According to r2SCAN and r2SCAN+rVV10, LaAlTe2 [Pm] has an ε_inf of 15.8, an ε0 − ε∞ of 6.90, a refractive index of 3.98, a birefringence Δn of 0.956, a R (below Eg) of 0.358 and an αel of 23.3 Å³ per formula unit.
At the r2SCAN with spin–orbit coupling level, electrons in Zn4B6O13 [I-43m, No. 217] shows a thermoelectric power (TEP) at 300 K with doping of 1e+18 per cubic centimetre of -434 μV/K, a thermoelectric power (TEP) at 300 K with doping of 1e+19 per cubic centimetre of -241 μV/K, a thermoelectric power (TEP) at 300 K with doping of 1e+20 per cubic centimetre of -86 μV/K and a thermoelectric power (TEP) at 300 K with doping of 1e+21 per cubic centimetre of -20 μV/K.
At the r2SCAN level, NbCu3Se3S [R3m, No. 160] (temperature: 300 K) shows a lattice thermal conductivity of 5.1 W/(m·K), a lattice thermal conductivity κ_pure of isotopically pure material of 5.2 W/(m·K), a lattice thermal conductivity κL for 100 nm grains of 2.9 W/(m·K), a lattice thermal diffusivity (D_lat) of 2.9 mm²/s, a volumetric specific heat at constant volume of 1.74 MJ/(m³ K) and a heat-capacity-weighted anharmonic linewidth-to-frequency ratio in percent of 1.7.
At the r2SCAN+U and HSE06 level, Co3Mg2O8 [P-1, No. 2] shows a static relative permittivity of 12.
At the r2SCAN with spin–orbit coupling level, electrons in clinopyroxene MgCaGe2O6 shows a peak relaxation-time-normalized power factor at 300 K of 2.6 ×10¹⁰ W/(m K² s), a peak relaxation-time-normalized power factor at 600 K of 7.2 ×10¹⁰ W/(m K² s) and a peak relaxation-time-normalized power factor at 900 K of 13 ×10¹⁰ W/(m K² s).
At the r2SCAN level, TlHf2C MAX phase shows a ħω_p of 4.2 eV, a vF,rms of 0.74 ×10⁶ m/s, a DOS at EF summed over both spin channels of 0.22 per eV per atom, an electron–phonon coupling constant λ of 0.17, an electron-phonon coupling parameter for transport of 0.19 and a phonon energy at which the cumulative transport electron-phonon coupling reaches half its total of 16 meV.
According to r2SCAN, ABW-type AlRbSiO4 has a 44 component of the elastic stiffness tensor in Voigt notation of 46.0 GPa, a 55 component of the elastic stiffness tensor in Voigt notation of 21.7 GPa and a 66 component of the elastic stiffness tensor in Voigt notation of 38.7 GPa.
At the r2SCAN+rVV10 and r2SCAN level, erniggliite (SnTl2As2S6) shows an αe of 1.19, an electron polaron binding energy of 24 meV, an electron effective mass including polaronic renormalisation of 0.46 m_0, a hole Fröhlich parameter αh of 2.19, a hole-polaron binding energy Eb of 45 meV and a hole polaron effective mass of 1.8 m_0.
According to r2SCAN+rVV10, CdBiO2Cl [P21/m, No. 11] (temperature: 300 K) has a cubic force at classical thermal amplitudes (% of harmonic) of 17, a Γ_4ph as a percentage of Γ_total for heat-carrying phonons of 14 and a coherence contribution to lattice thermal conductivity in percent of 8.
At the r2SCAN+rVV10 level, AgBaP [P63/mmc, No. 194] shows a Ba root mean square displacement (1D RMSD) at 0 K of 0.039 Å, an Ag root mean square displacement (1D RMSD) at 0 K of 0.043 Å and a P root mean square displacement (1D RMSD) at 0 K of 0.055 Å.
According to r2SCAN with spin–orbit coupling, electrons in La2Mo2O9 (LAMOX) [P1, No. 1] (remark: The electrons are so heavy that they may hop rather than move in bands, which the calculation assumes) has a thermoelectric power (TEP) at 300 K with doping of 1e+18 per cubic centimetre of -699 μV/K, a thermoelectric power (TEP) at 300 K with doping of 1e+19 per cubic centimetre of -501 μV/K, a thermoelectric power (TEP) at 300 K with doping of 1e+20 per cubic centimetre of -303 μV/K and a thermoelectric power (TEP) at 300 K with doping of 1e+21 per cubic centimetre of -106 μV/K.
According to r2SCAN+rVV10, Bi3Ca5F [I4/mcm, No. 140] has a F_vib(50 K) of 25 meV/atom, a F_vib(100 K) of 19 meV/atom, a F_vib(200 K) of -6 meV/atom, a F_vib(298 K) of -42 meV/atom, a F_vib(600 K) of -195 meV/atom and a F_vib(1000 K) of -459 meV/atom.
At the r2SCAN+rVV10 level, Pb2Cs2O3 [I213, No. 199] shows a frequency of the highest phonon mode of 627 cm⁻¹, a highest Γ-point LO phonon wavenumber of 623 cm⁻¹, an arithmetic mean of the phonon frequencies of 175 cm⁻¹, an equivalent Debye temperature for the first phonon frequency moment of 336 K, a width of the widest forbidden frequency range between phonon bands of 180 cm⁻¹ and a zero-point vibrational energy of 32.6 meV/atom.
At the r2SCAN level, MgSrP3O2N5 [P21/c, No. 14] shows a √⟨u_a²⟩ of N at 298 K of 0.073 Å, a r.m.s. amplitude of vibration of nitrogen parallel to the b axis at 298 K of 0.078 Å and a N c-axis RMS displacement at 298 K of 0.078 Å.
According to r2SCAN with spin–orbit coupling, holes in La2AgCuO2S2 [P-4m2] has a thermoelectric power (TEP) at 900 K with doping of 1e+18 per cubic centimetre of 736 μV/K, a thermoelectric power (TEP) at 900 K with doping of 1e+19 per cubic centimetre of 538 μV/K, a thermoelectric power (TEP) at 900 K with doping of 1e+20 per cubic centimetre of 341 μV/K and a thermoelectric power (TEP) at 900 K with doping of 1e+21 per cubic centimetre of 156 μV/K.
At the r2SCAN level, Hg2Ge2AsP3 [C2, No. 5] (temperature: 600 K) shows a lattice thermal conductivity along the a axis of 0.90 W/(m·K), a κph ∥ b of 0.78 W/(m·K) and a LTC along the c-axis of 0.91 W/(m·K).